| formula | symmetry | theory | result |
|---|---|---|---|
| Pu3Rb4SbTe8 | R-3m | r²SCAN+rVV10 | absolute value of the spin moment μS at the Pu site (SOC included) 4.80 μB; total spin magnetic moment with spin-orbit coupling 14.59 μB per formula unit |
| cesium silver copper chloride (Cs2AgCuCl4) | Fddd | r²SCAN+rVV10 shifted to the HSE06 gap | photon energy hν at the 1 per micron onset of direct absorption 4.04 eV; theoretical onset energy in excess of the band gap Eg 0.39 eV; photon energy hν at the 10 per micron onset of direct absorption 5.75 eV; direct optical absorption coefficient α at λ = 589 nm 0.00 per μm; ideal solar conversion efficiency of a 0.5 micron thick PV cell without phonon-assisted absorption 0.1 % |
| WMo6 intermetallic | I4/mmm | r2SCAN meta-GGA | single-crystal elastic constant C11 502 GPa; single-crystal elastic constant C12 170 GPa; single-crystal elastic constant C13 168 GPa; single-crystal elastic constant C33 504 GPa; single-crystal elastic constant C44 111 GPa; single-crystal elastic constant C66 113 GPa |
| TiNbGa6 intermetallic | P4/mmm | r2SCAN meta-GGA | plasma energy 3.19 eV; r.m.s. Fermi speed 5.50 ×10⁵ m/s; bulk resistivity × electron mean free path 27.1 ×10⁻¹⁶ Ω m²; ħω_p,min 2.99 eV; largest principal plasma frequency 3.29 eV; product of resistivity and electron mean free path along the most favourable axis 25.5 ×10⁻¹⁶ Ω m² |